{"formula": "rock-salt TiN", "sg": "Fm-3m", "case": "(001) surface, 14.7 Å film", "xc": "DFT (r2SCAN)", "electronic density of states near the Fermi level (within about 0.2 eV) [states/eV per atom]": 0.450}
{"formula": "Ag2NiSn", "sg": "Pmn21", "case": "(100) surface, 6.8 Å film", "xc": "vdW-DF-C09", "remark": "doubtful", "electronic density of states near the Fermi level (within about 0.2 eV) [states/eV per atom]": 0.601}
{"formula": "L12 PdCu3", "sg": "Pm-3m", "xc": "DFT (PBE)", "electronic density of states near the Fermi level (within about 0.2 eV) [states/eV per atom]": 0.391, "avg. Fermi velocity vF [10⁵ m/s]": 6.781}
{"formula": "MgLiSn", "sg": "F-43m", "case": "(110) surface, 9.0 Å film", "xc": "DFT-LDA", "electronic density of states near the Fermi level (within about 0.2 eV) [states/eV per atom]": 0.561}